First-principles data

According to r2SCAN meta-GGA, WMnPd14 (space group P4/mmm) has a field gradient Vzz (W) of -3.90 ×10²¹ V/m², a field gradient's asymmetry (W) of 0.00, a field gradient Vzz (Mn) of -0.23 ×10²¹ V/m², a field gradient's asymmetry (Mn) of 0.00, a quadrupole coupling size (Mn) of 1.81 MHz and a highest NQR line (Mn) of 0.542 MHz.
According to r2SCAN+rVV10, KSrCdBr5 (space group C2/c) has a field gradient Vzz (K) of 1.82 ×10²¹ V/m², a field gradient's asymmetry (K) of 0.16, a quadrupole coupling size (K) of 2.65 MHz, a highest NQR line (K) of 1.33 MHz, a field gradient Vzz (Sr) of -5.04 ×10²¹ V/m² and a field gradient's asymmetry (Sr) of 0.23.